First-principles data

## Ga2O3 (amorphous), Ga atom (bonded to 5 O; 3.67 Å from the defect) at an O vacancy (charge +2; the missing O was bonded to 3 Ga; nearest metals Ga at 1.4 Å, Ga at 2.0 Å, Ga at 2.3 Å, Ga at 2.7 Å and Ga at 3.3 Å)
HSE06 on r2SCAN geometries results
remark: such values missed their lab check; a learned potential made the glass
C_Q(⁷¹Ga): 18.5 MHz

## amorphous InGaZnO4, Ga atom (bonded to 4 O; 3.64 Å from the defect) at an O vacancy holding two H (charge 0; as one H on metal and a hydroxyl; the missing O was bonded to 3 In; nearest metals In at 2.0 Å, In at 2.2 Å, In at 2.3 Å, Zn at 3.0 Å and In at 3.2 Å)
DFT-r2SCAN results
remark: such values missed their lab check; a learned potential made the glass; includes a lasting rearrangement of the glass
C_Q(⁷¹Ga): 24.1 MHz
asymmetry parameter η of the electric field gradient tensor: 0.88

## amorphous In-Ga-Zn oxide (In:Ga:Zn = 2:3:1), Ga atom (bonded to 4 O; 3.29 Å from the defect) at interstitial H (charge -1; as H on metal; nearest metals In at 1.7 Å, Zn at 2.7 Å, Zn at 2.9 Å, Ga at 3.3 Å and Ga at 3.8 Å)
DFT-r2SCAN results
remark: such values missed their lab check; a learned potential made the glass; usually not the lowest form at this charge; includes a lasting rearrangement of the glass
C_Q(⁷¹Ga): 8.7 MHz
asymmetry parameter η of the electric field gradient tensor: 0.76

## amorphous InGaZnO_x (In/Ga/Zn molar ratio 2/1/2), Ga atom (bonded to 4 O; 3.25 Å from the defect) at an O vacancy (charge +2; the missing O was bonded to 1 In, 1 Ga and 1 Zn; nearest metals Ga at 1.9 Å, Zn at 2.0 Å, In at 2.6 Å, Ga at 3.3 Å and Ga at 3.3 Å)
LAK on r2SCAN geometries results
remark: such values missed their lab check; a learned potential made the glass; includes a lasting rearrangement of the glass
C_Q(⁷¹Ga): 17.1 MHz

## amorphous GaZnO_x (Ga/Zn = 2/1), Ga atom (bonded to 4 O; 3.54 Å from the defect) at an O vacancy with one H 3.4 Å away (charge +1; as H on metal; the missing O was bonded to 2 Ga and 1 Zn; the metals nearest to the vacant site are Ga at 1.7 Å, Ga at 2.0 Å, Zn at 2.1 Å, Ga at 3.3 Å and Zn at 3.4 Å)
LAK on r2SCAN geometries results
remark: such values missed their lab check; a learned potential made the glass
C_Q(⁷¹Ga): -21.0 MHz

## amorphous GaZnO_x (Ga/Zn = 5/1), Ga atom (bonded to 5 O at 1.87 to 2.05 Å), pristine, quenched model 3
r2SCAN with semicore states results
remark: such values missed their lab check; a learned potential made the glass
C_Q(⁷¹Ga): 25.0 MHz

## amorphous GaZnO_x (Ga/Zn = 1/1), Ga atom (bonded to 4 O; 3.45 Å from the defect) at an O vacancy holding one H (charge +1; as H on metal; the missing O was bonded to 1 Ga and 2 Zn; nearest metals Zn at 1.6 Å, Zn at 1.9 Å, Ga at 2.8 Å, Ga at 3.2 Å and Ga at 3.4 Å)
HSE06 on r2SCAN geometries results
remark: such values missed their lab check; a learned potential made the glass; includes a lasting rearrangement of the glass
C_Q(⁷¹Ga): 19.9 MHz

## amorphous In-Ga-Zn oxide (In:Ga:Zn = 1:4:1), Ga atom (bonded to 5 O at 1.85 to 2.06 Å), defect-free, quenched sample 7
LAK on r2SCAN geometries results
remark: such values missed their lab check; a learned potential made the glass
C_Q(⁷¹Ga): -15.7 MHz

## amorphous Ga-Zn oxide (Ga:Zn = 1:2), Ga atom (bonded to 4 O; 3.07 Å from the defect) at an O vacancy holding one H (charge -1; as H on metal; the missing O was bonded to 1 Ga and 3 Zn; nearest metals Zn at 1.8 Å, Zn at 1.9 Å, Zn at 1.9 Å, Ga at 2.3 Å and Zn at 3.2 Å)
DFT-r2SCAN results
remark: such values missed their lab check; a learned potential made the glass; metals trap two of the electrons, and in HSE06 such forms are almost never as stable as charge +1; the sign means little, as η is near 1
C_Q(⁷¹Ga): 7.0 MHz
asymmetry parameter η of the electric field gradient tensor: 0.94

## amorphous In-Ga oxide (In:Ga = 1:1), Ga atom (bonded to 4 O at 1.80 to 1.92 Å), defect-free, quenched sample 6
r2SCAN with semicore states results
remark: such values missed their lab check; a learned potential made the glass; the sign means little, as η is near 1
C_Q(⁷¹Ga): -28.2 MHz

## amorphous In-Ga-Zn oxide (In:Ga:Zn = 1:2:1), Ga atom (bonded to 4 O; 3.21 Å from the defect) at an O vacancy (charge +2; the missing O was bonded to 1 In, 1 Ga and 1 Zn; nearest metals Zn at 2.5 Å, In at 2.8 Å, Ga at 2.9 Å, Ga at 3.2 Å and Zn at 3.3 Å)
DFT-r2SCAN results
remark: such values missed their lab check; a learned potential made the glass
C_Q(⁷¹Ga): 12.7 MHz
asymmetry parameter η of the electric field gradient tensor: 0.71

## amorphous InGaO_x (In/Ga = 1/2), Ga atom (bonded to 4 O at 1.83 to 1.88 Å), pristine, quenched model 8
r2SCAN with semicore states results
remark: such values missed their lab check; a learned potential made the glass
C_Q(⁷¹Ga): -13.5 MHz

## amorphous InGaO_x (In/Ga = 1/5), Ga atom (bonded to 4 O; 3.37 Å from the defect) at an O vacancy (charge +2; the missing O was bonded to 3 Ga; nearest metals Ga at 2.2 Å, Ga at 2.3 Å, Ga at 2.3 Å, Ga at 3.4 Å and In at 3.4 Å)
DFT-r2SCAN results
remark: such values missed their lab check; a learned potential made the glass
C_Q(⁷¹Ga): -11.4 MHz
asymmetry parameter η of the electric field gradient tensor: 0.14

## amorphous InGaO_x (In/Ga = 2/1), Ga atom (with a share of the trapped electrons; neighbours O at 1.86, 1.90, 2.04 and 2.17 Å; nearest metal In at 2.71 Å; 1.86 Å from the defect) at an O vacancy with one H 2.8 Å away (charge -1; as H on metal; the missing O was bonded to 2 In and 2 Ga; the metals nearest to the vacant site are In at 1.8 Å, Ga at 1.9 Å, In at 2.2 Å, Ga at 2.5 Å and Ga at 3.6 Å)
HSE06 on r2SCAN geometries results
remark: such values missed their lab check; a learned potential made the glass; metals trap two of the electrons, and in HSE06 such forms are almost never as stable as charge +1; includes a lasting rearrangement of the glass
C_Q(⁷¹Ga): -18.7 MHz
asymmetry parameter η of the electric field gradient tensor: 0.79

## amorphous In-Ga-Zn oxide (In:Ga:Zn = 3:2:1), Ga atom (bonded to 5 O at 1.83 to 2.22 Å) (the higher in coupling of 2 such), defect-free, quenched sample 4
LAK on r2SCAN geometries results
remark: such values missed their lab check; a learned potential made the glass
C_Q(⁷¹Ga): 23.9 MHz

## amorphous InGaZnO_x (In/Ga/Zn molar ratio 3/1/2), Ga atom (bonded to 4 O; 2.58 Å from the defect) at an O vacancy holding two H (charge +2; as one H on metal and a hydroxyl; the missing O was bonded to 1 In and 2 Zn; nearest metals Zn at 1.9 Å, Zn at 2.0 Å, In at 2.1 Å, In at 3.3 Å and Ga at 3.4 Å)
DFT-r2SCAN results
remark: such values missed their lab check; a learned potential made the glass; the sign means little, as η is near 1
C_Q(⁷¹Ga): 10.9 MHz
asymmetry parameter η of the electric field gradient tensor: 0.90

## amorphous InGaZnO_x (In/Ga/Zn molar ratio 1/3/6), Ga atom (bonded to 4 O; 3.57 Å from the defect) at an O vacancy holding one H (charge +1; as H on metal; the missing O was bonded to 1 Ga and 3 Zn; nearest metals Zn at 1.8 Å, Zn at 1.8 Å, Zn at 2.7 Å, Zn at 2.9 Å and Ga at 2.9 Å)
LAK on r2SCAN geometries results
remark: such values missed their lab check; a learned potential made the glass; includes a lasting rearrangement of the glass; the sign means little, as η is near 1
C_Q(⁷¹Ga): 20.2 MHz

## amorphous In-Ga-Zn oxide (In:Ga:Zn = 1:1:2), Ga atom (bonded to 4 O at 1.83 to 1.86 Å), defect-free, quenched sample 8
LAK on r2SCAN geometries results
remark: such values missed their lab check; a learned potential made the glass
C_Q(⁷¹Ga): 19.9 MHz

## amorphous GaZnO_x (Ga/Zn = 1/5), Ga atom (bonded to 4 O; 3.77 Å from the defect) at interstitial H (charge -1; as H on metal; nearest metals Zn at 1.5 Å, Zn at 2.0 Å, Zn at 2.7 Å, Zn at 2.8 Å and Zn at 3.0 Å)
HSE06 on r2SCAN geometries results
remark: such values missed their lab check; a learned potential made the glass; usually not the lowest form at this charge
C_Q(⁷¹Ga): 12.0 MHz